[HSE06] HfNb2Pd15Si3 (Cmmm): D(E) averaged from about 0.4 eV below to about 0.4 eV above E_F = 0.448 states/eV per atom
[SOGGA] Co3Ni4Al7 (Pm, monoclinic): D(E) averaged from about 0.4 eV below to about 0.4 eV above E_F = 0.545 states/eV per atom
[PBEsol] ordered Hf0.5Ti2.5N2 (P-1, triclinic), V_Ti^{×} (site 2 of 3), 30 atoms per supercell: D(E) averaged from about 0.4 eV below to about 0.4 eV above E_F = 0.553 states/eV per atom
[r2SCAN] TiWRu3Co2Ni (I212121): D(E) averaged from about 0.4 eV below to about 0.4 eV above E_F = 0.926 states/eV per atom, energy relative to the composition-weighted average of TiWRu3Co3 and TiWRu3Ni3 in their P-4m2 forms = -3.198 meV/atom
[HSE06] TcF2Cl2 (Cmmm, orthorhombic), Tc_Cl^{×}, 30 atoms per supercell: D(E) averaged from about 0.4 eV below to about 0.4 eV above E_F = 0.349 states/eV per atom
[BEEF-vdW] CaLaAgSi3 (Fmmm): D(E) averaged from about 0.4 eV below to about 0.4 eV above E_F = 0.381 states/eV per atom
[HSE06] ZnIn4Ga5 (P1, triclinic): D(E) averaged from about 0.4 eV below to about 0.4 eV above E_F = 0.354 states/eV per atom
[r²SCAN+SOC] HfPtGa6 (R-3m), Ta substituting for Hf, 25% Ta: D(E) averaged from about 0.4 eV below to about 0.4 eV above E_F = 0.291 states/eV per atom